Calculated properties

SrZn2AlSi (space group Imm2) by HSEsol (remark: without LO-TO splitting) → highest-frequency Γ mode without LO–TO splitting 352 cm-1
MgSiAs2 (space group Pna21) by r2SCAN+D3(BJ) → mean clamped-ion dielectric constant 8.591, direction-averaged n(0) 2.931
TiNbRu3Ga (space group Amm2) by HSE06 → calculated electronic band gap 0.0 eV
MnBeZn2O4 (space group I-42m), under uniaxial strain of -2.4% in the [110] direction, other dimensions fixed by CAM-B3LYP → net magnetization 0.6 μ_B/atom